DFT results

r2SCAN+rVV10 predicts that AlGaHgSe$_4$ (I-4) has a mean Bader charge (Hg) of 0.43 e, a mean Bader charge (Ga) of 1.08 e, a mean Bader charge (Al) of 2.21 e and a mean Bader charge (Se) of -0.93 e.
r2SCAN+rVV10 predicts that C$_5$H$_{16}$CrN$_2$O$_4$ (P-1) has a mean Bader charge (N) of -1.18 e, a mean Bader charge (H) of 0.22 e, a mean Bader charge (Cr) of 2.17 e, a mean Bader charge (C) of 0.11 e and a mean Bader charge (O) of -0.95 e.
r2SCAN+rVV10 gives Ag(BF4)2 (C2/m) a mean Bader charge (Ag) of 1.38 e, a mean Bader charge (B) of 2.52 e and a mean Bader charge (F) of -0.80 e.
r2SCAN gives NbPdTi$_3$ (C2/m) a mean Bader charge (Ti) of 0.74 e, a mean Bader charge (Nb) of -0.79 e and a mean Bader charge (Pd) of -1.42 e.